Task: estimate the r²SCAN result for a Si dangling bond (backed by two Si and one Ge) near the interface of SiO2 on Si0.5Ge0.5(001) strained to Si (0.8 Å into the Si0.5Ge0.5 from interface 2, total charge +1, reaction: Si-H + H in a bond of the channel → bare Si + H2) (remark: one path at one site in one model; the same calculation in HSE06 missed its lab check).
Answer: energy of the transition state relative to the neutral dangling bond alone, H2 in the gas and a hole at the valence edge of Si0.5Ge0.5 1.13 eV and energy of the final state relative to the neutral dangling bond alone, H2 in the gas and a hole at the valence edge of Si0.5Ge0.5 0.71 eV